GaPtSr$_{2}$Ge$_{2}$ in P$\bar{6}$m2, #187 by r2SCAN+rVV10 → calculated density 6.65 g/cm^3, energy above the lowest-energy combination of other phases 34 meV per atom, E$_{coh}$ per atom 4.31 eV per atom, DOS(E$_{F}$) 0.32 per eV per atom
molybdenum iron boride in P4/mbm, #127 by DFT (r2SCAN) → calculated density 8.50 g/cm^3, energy above the lowest-energy combination of other phases -31 meV per atom, E$_{coh}$ per atom 6.11 eV per atom, DOS(E$_{F}$) 0.38 per eV per atom [measured: density = 8.441 g/cm³]
Ba2MoO5 in P4mm by DFT (r2SCAN) → calculated density 5.27 g/cm^3, E$_{coh}$ per atom 5.72 eV per atom
CsSn2Br5 in I4/mcm by r2SCAN+rVV10 → calculated density 4.73 g/cm^3, energy above the lowest-energy combination of other phases -21 meV per atom, E$_{coh}$ per atom 3.07 eV per atom
Lu$_{3}$H in R3m, #160 by DFT (PBE) → calculated density 9.56 g/cm^3, energy above the lowest-energy combination of other phases 44 meV per atom, E$_{coh}$ per atom 3.90 eV per atom, DOS(E$_{F}$) 0.78 per eV per atom
Rh$_{2}$MgH$_{2}$ in I4/mmm, #139 by DFT (r2SCAN) → calculated density 8.01 g/cm^3, energy above the lowest-energy combination of other phases 133 meV per atom, E$_{coh}$ per atom 3.64 eV per atom, DOS(E$_{F}$) 0.41 per eV per atom
Ba$_{3}$SbF$_{4}$ in P$\bar{3}$m1, #164 by r2SCAN+rVV10 → calculated density 5.11 g/cm^3, E$_{coh}$ per atom 4.93 eV per atom, DOS(E$_{F}$) 0.257 per eV per atom
Bi$_{2}$Rb$_{4}$O$_{5}$ in P2$_{1}$/m, #11 by r2SCAN+rVV10 → calculated density 5.43 g/cm^3, energy above the lowest-energy combination of other phases 9 meV per atom, E$_{coh}$ per atom 3.57 eV per atom
CrCdSe$_{2}$ in I2$_{1}$2$_{1}$2$_{1}$, #24 by DFT (r2SCAN) → calculated density 5.35 g/cm^3, energy above the lowest-energy combination of other phases 135 meV per atom, E$_{coh}$ per atom 3.01 eV per atom
BaGe$_{4}$ in I4/mmm, #139 by DFT (r2SCAN) → calculated density 5.78 g/cm^3, energy above the lowest-energy combination of other phases 149 meV per atom, E$_{coh}$ per atom 3.74 eV per atom, DOS(E$_{F}$) 0.37 per eV per atom
TaTi$_{2}$C$_{3}$ in P$\bar{3}$m1, #164 by DFT (r2SCAN) → calculated density 8.25 g/cm^3, E$_{coh}$ per atom 7.62 eV per atom, DOS(E$_{F}$) 0.234 per eV per atom
Sc2CSb in P63/mmc by DFT (r2SCAN) → calculated density 5.16 g/cm^3, energy above the lowest-energy combination of other phases 5 meV per atom, E$_{coh}$ per atom 5.42 eV per atom, DOS(E$_{F}$) 0.27 per eV per atom
LiPdSb in Cmcm by DFT (r2SCAN) → calculated density 6.77 g/cm^3, energy above the lowest-energy combination of other phases 26 meV per atom, DOS(E$_{F}$) 0.11 per eV per atom
Al$_{2}$IrRh in P4/mmm, #123 by DFT (r2SCAN) → calculated density 10.90 g/cm^3, energy above the lowest-energy combination of other phases -4 meV per atom, E$_{coh}$ per atom 6.04 eV per atom, DOS(E$_{F}$) 0.26 per eV per atom
chalcopyrite zinc germanium diphosphide by r2SCAN+rVV10 → calculated density 4.21 g/cm^3, energy above the lowest-energy combination of other phases -46 meV per atom, E$_{coh}$ per atom 3.49 eV per atom [measured: density = 4.12 g/cm³ (single crystal)]
CuAc$_{2}$ in I4/mmm, #139 by DFT (PBE) → calculated density 8.51 g/cm^3, energy above the lowest-energy combination of other phases 62 meV per atom, E$_{coh}$ per atom 3.67 eV per atom, DOS(E$_{F}$) 1.28 per eV per atom
C2H5O2N in P32 by r2SCAN+D4 → calculated density 1.65 g/cm^3, energy above the lowest-energy combination of other phases 93 meV per atom
calcium magnesium tungstate in R3, #146 by DFT (r2SCAN) → calculated density 5.47 g/cm^3, energy above the lowest-energy combination of other phases 23 meV per atom, E$_{coh}$ per atom 6.08 eV per atom
Tl$_{2}$RbBO$_{3}$ in P2$_{1}$3, #198 by r2SCAN+rVV10 → calculated density 7.02 g/cm^3, energy above the lowest-energy combination of other phases 13 meV per atom, E$_{coh}$ per atom 4.61 eV per atom
Hf$_{2}$Na$_{2}$Sb$_{2}$O in I4/mmm, #139 by DFT (r2SCAN) → calculated density 6.95 g/cm^3, E$_{coh}$ per atom 4.51 eV per atom, DOS(E$_{F}$) 0.415 per eV per atom
cadmium indium telluride in I$\bar{4}$2m, #121 by r2SCAN+rVV10 → calculated density 5.76 g/cm^3, E$_{coh}$ per atom 2.85 eV per atom [measured: CdIn2Te4 (defect chalcopyrite, I-4): density = 5.9 g/cm³]
IrTlCs$_{2}$Br$_{6}$ in P6$_{3}$mc, #186 by DFT (r2SCAN) → calculated density 4.99 g/cm^3, energy above the lowest-energy combination of other phases 12 meV per atom, E$_{coh}$ per atom 3.05 eV per atom
hexagonal YPO4 in P6222 by DFT (r2SCAN) → calculated density 3.58 g/cm^3, energy above the lowest-energy combination of other phases 50 meV per atom, E$_{coh}$ per atom 6.40 eV per atom [measured: YPO4 (xenotime, I41/amd): density = 4.27 g/cm³]
NiCdBr$_{4}$ in R$\bar{3}$m, #166 by r2SCAN+rVV10 → calculated density 5.25 g/cm^3, energy above the lowest-energy combination of other phases 28 meV per atom, E$_{coh}$ per atom 2.87 eV per atom